Calculated properties

| Crystal | Space group | Case | Theory | Result |
|---|---|---|---|---|
| tetragonal SiGe | P$\bar{4}$m2 | +1% biaxial strain in the (100) plane | GGA-PBEsol | median energy of optical excitations 3.420 eV; strain energy per atom 2.416 meV per atom; mean in-plane stress (negative in compression) 1.796 GPa |
| orthorhombic CsGaSe$_{2}$ (cesium gallium selenide) | Immm | at 8 GPa | DFT-LDA | median energy of optical excitations 5.505 eV |
| monoclinic Mg$_{4}$SSe$_{2}$Te | C2 | - | HSE06 hybrid DFT | median energy of optical excitations 7.063 eV; energy difference ΔE with respect to the I$\bar{4}$2m ordered configuration 5.591 meV per atom |
| rhombohedral LuBiC$_{3}$N$_{6}$ | R3 | - | GGA-PBEsol | median energy of optical excitations 4.878 eV; hole effective mass (harmonic mean over directions) 1.537 m0 |
| 18R-ZnS | R3m | - | HSE06 hybrid DFT | median energy of optical excitations 7.653 eV |
| monoclinic K$_{2}$PbSnGeS$_{4}$ | Cm | - | r2SCAN meta-GGA | median energy of optical excitations 4.382 eV |
| monoclinic C$_{4}$Te$_{6}$ | P2$_{1}$/c | - | rVV10 | median energy of optical excitations 2.127 eV |
| trigonal Hf$_{2}$SnS$_{4}$Se$_{2}$ | P3m1 | +0.75% biaxial strain in the (0001) plane | rev-vdW-DF2 | median energy of optical excitations 4.002 eV; strain energy per atom 1.125 meV per atom; mean in-plane stress (negative in compression) 1.101 GPa |
| tetragonal PbGeP$_{2}$ | I$\bar{4}$2d | - | LAK | median energy of optical excitations 2.943 eV |
| trigonal Mg$_{2}$Cd$_{6}$S$_{7}$Se | P3m1 | - | r2SCAN meta-GGA | median energy of optical excitations 6.489 eV |
| orthorhombic MgCdSe$_{2}$ (magnesium cadmium selenide) | Amm2 | +1% biaxial strain in the (100) plane, other dimensions held | SOGGA | median energy of optical excitations 5.276 eV; strain energy per atom 0.552 meV per atom; mean in-plane stress (negative in compression) 0.472 GPa |
| rhombohedral Sr$_{2}$AgO$_{2}$Br | R$\bar{3}$m | - | SOGGA | median energy of optical excitations 7.076 eV |